Computed values

Compound  Space group  Method  Remark  Pugh's ductility index (B/G)  Speed of longitudinal sound waves [km/s]  Transverse sound velocity [km/s]  Debye-averaged speed of sound [km/s]  θ_D [K]  Minimum lattice thermal conductivity [W m⁻¹ K⁻¹]
ErSnGe  Cmcm  r²SCAN  metallic, and in good metals electrons carry most of the heat  1.59  3.97  2.32  2.58  269  0.59
K₂Sn₂Se₅  C2/c, #15  r2SCAN+rVV10  -  1.98  3.12  1.72  1.91  184  0.38
Ba₂BiCu₄O₈  Cmmm, #65  r²SCAN  metallic, and in good metals electrons carry most of the heat  2.48  5.09  2.61  2.92  362  1.0
BaSrMgP2  Cmc21  r2SCAN+rVV10  -  1.65  4.55  2.64  2.93  286  0.59
tantalum trisulphide  P2₁/m, #11  r2SCAN+rVV10  -  1.68  4.19  2.41  2.68  304  0.73
C₁₂H₁₀Cl₃N₂Sb  P1̄, #2  r2SCAN+rVV10  -  2.52  3.68  1.87  2.10  274  0.79
ordered Ba₁.₅Sr₀.₅Zn  P4mm, #99  r2SCAN+rVV10  metallic, and in good metals electrons carry most of the heat  1.53  2.67  1.58  1.75  151  0.27
NbFe₅  F4̄3m, #216  r²SCAN  metallic, and in good metals electrons carry most of the heat  1.73  6.16  3.52  3.91  497  1.3
Sr₃Ca₂P₃  P6₃/mcm, #193  r2SCAN+rVV10  -  1.68  4.98  2.87  3.18  315  0.66
SrY₄Rh₅  P4/mmm, #123  r²SCAN  metallic, and in good metals electrons carry most of the heat  3.02  4.28  2.05  2.31  251  0.62
K₂NiZr₂F₁₂·6H₂O  P2₁/c, #14  r2SCAN+U  -  2.55  3.92  1.99  2.23  299  0.89
CaAuGaAl  C2/m, #12  r²SCAN  metallic, and in good metals electrons carry most of the heat  1.63  4.46  2.59  2.88  317  0.74
TaCoRuGa  F4̄3m, #216  r²SCAN  metallic, and in good metals electrons carry most of the heat  2.56  5.35  2.71  3.04  376  1.0
CuGe₁₂Si₁₆P₃  P1, #1  r²SCAN  -  1.39  6.74  4.08  4.51  489  1.1
Zr3TiIn2  Cmmm  r²SCAN  metallic, and in good metals electrons carry most of the heat  2.35  4.68  2.44  2.73  292  0.69
Zr2IrPd  P21/m  r²SCAN  metallic, and in good metals electrons carry most of the heat  4.14  4.52  1.93  2.18  245  0.66